Computed values

| Crystal | Case | Method | Remark | ⁷¹Ga C_Q [MHz] | Electric field gradient asymmetry parameter |
|---|---|---|---|---|---|
| amorphous InGaZnO4 | Ga atom (bonded to 5 O; 3.50 Å from the defect) at interstitial H (charge -1; as H on metal; nearest metals In at 1.8 Å, Zn at 2.0 Å, Ga at 2.9 Å, Ga at 3.0 Å and Ga at 3.2 Å) | r²SCAN | such values missed their lab check; a learned potential made the glass; usually not the lowest form at this charge; includes a lasting rearrangement of the glass | 22.8 | 0.57 |